First-principles data

GGA-PBEsol gives the (1 1 0) surface plane of CuY₃O₆ [#2] (11.5 Å thick film) a surface energy of 1.10 J/m².
r²SCAN predicts that a neutral Nb-on-Ta antisite in TaNb4Si3 [C2/c] (32-atom cell) has a N(E) within ~0.4 eV of E_F of 0.517 states/eV per atom.
BEEF-vdW predicts that the (001) surface of Ru4Ir4Ni [I4/mmm] (7.5 Å film) (remark: doubtful: it includes the strain energy of another functional's geometry) has a surface energy of 2.91 J/m².
GGA-PBEsol predicts that a neutral Zr interstitial in LiZrMn2Se6 [P-3m1] (30-atom cell, from the pure elements) (remark: doubtful: it includes the strain energy of another functional's geometry) has a formation energy of -2.49 eV.
PBEsol+DMFT predicts that NiPtCo₂Fe₄ [#123] has a largest long-lived d-shell local moment in the paramagnetic state of 2.006 Bohr magnetons and an instantaneous d-shell moment (maximum over sites) of 2.481 Bohr magnetons.
r²SCAN predicts that Cu₃Pd₈ [#12] has a shortest interatomic distance of 2.672 Å.
r2SCAN+D3(BJ) predicts that In₃Se₄ [#166] has a N(E) within ~0.2 eV of E_F of 0.154 states/eV per atom.
GGA-PBEsol predicts that Pd substituting for Cu in TiCu2Al [Fm-3m] (1 in 16) has a N(E) within ~0.4 eV of E_F of 0.444 states/eV per atom.
r²SCAN gives SbAs₃N₄O₄ [#1] a calculated band gap of 2.51 eV.
r2SCAN+rVV10 gives Pt substituting for Ni in ZrFeNi4 [F-43m] (1 in 16) a N(E) within ~0.4 eV of E_F of 0.829 states/eV per atom, a degree of spin polarisation around E_F of -53.93 %, a net spin magnetic moment per cell of 16.5 Bohr magnetons and a max. atomic spin moment m_s of 3.211 Bohr magnetons.
LDA gives neutral H at an interstitial site in AlCu₅P [#123] (28-atom supercell, elemental reference states) (remark: doubtful: it includes the strain energy of another functional's geometry) a formation energy of 0.10 eV.
HSE06 predicts that a sheet of LuHCl has a WF of 2.86 eV.
r²SCAN predicts that the (1 0 1) surface plane of Zn₅Sc₄Sr [#123] (10.0 Å thick film) has a N(E) within ~0.2 eV of E_F of 0.934 states/eV per atom.
GGA-PBEsol predicts that Ba substituting for Sr in SrLaCu2As2 [P-3m1] (1 in 4) has a N(E) within ~0.4 eV of E_F of 0.393 states/eV per atom.
r²SCAN gives Zn₂Pd₄PtRuSc₈ [#12] a crystallographic density D_x of 7.074 g/cc, a mean NN distance of 2.803 Å, a cell parameter a of 15.48 Å, a b of 4.643 Å, a lattice parameter c of 8.037 Å and an interaxial angle β in the conventional cell of 99.92 °.
vdW-DF3-opt1 predicts that the (1 1 0) surface plane of calcium pyroniobate [#12] (10.9 Å thick film) (remark: doubtful: it includes the strain energy of another functional's geometry) has a surface energy of 0.87 J/m².
r²SCAN gives NiTi₃ [#194] a calculated band gap of 0.00 eV.
r²SCAN predicts that a neutral Pt vacancy defect in PtLa [#63] (calculated in a cell of 24 atoms) has a mean outward displacement of first-shell atoms from the defect site of 0.040 Å and a displacement d_max of the most displaced host atom of 0.123 Å.
DD-r2SCANH predicts that a neutral Sb vacancy (next to 2 Al and 2 In) in InAl3AsSb3 [Pm] (32-atom cell) has a calculated largest spacing between adjacent energy levels near the Fermi level of 0.567 eV, a net spin magnetic moment per cell of 0.983 Bohr magnetons and a max. atomic spin moment m_s of 0.056 Bohr magnetons.
GGA-PBEsol gives a neutral native In interstitial in AlInLa₁₄ [#123] (calculated in a cell of 32 atoms) a N(E) within ~0.4 eV of E_F of 1.293 states/eV per atom.
MS0 gives substitutional Se on the S site in Ag₂MgGeS₄ [#82] (site fraction 1/16) (remark: doubtful: it includes the strain energy of another functional's geometry) a ΔE_sub of 0.26 eV.
LDA predicts that substitutional P on the Se site in Al₃AgAs₂Se₂ [#115] (site fraction 1/8) (remark: doubtful) has a net spin magnetic moment per cell of 0.129 Bohr magnetons and a max. atomic spin moment m_s of 0.023 Bohr magnetons.
PET-OMAD-S (machine-learned potential) gives Pd8AgGa2 [C2/m] a lowest q = 0 optical phonon frequency ν_opt (minus sign if imaginary) of 77.89 1/cm.
PET-MAD-S 1.6 (machine-learned potential) predicts that Al₄PbBaS₈ [#89] has a transverse elastic wave velocity in the polycrystal of 2.554 km s⁻¹ and a Debye temperature Θ_D from the average sound velocity of 290.6 K.